DFT results

amorphous Al2O3 film surface with an areal OH density of 7.2/nm², reaction C11H19O2* + H2 → Hthd + H* at a full inhibitor layer of 2,2,6,6-tetramethyl-3,5-heptanedione (enol) (bound by Hthd + OH* → C11H19O2* + H2O; 1.8 per nm²), 1.11 nm² cell; r²SCAN+rVV10 (remark: one patch of a glass that a learned potential made; the slab has a lower form); d(H–Al) of the new bond in the product 1.58 angstrom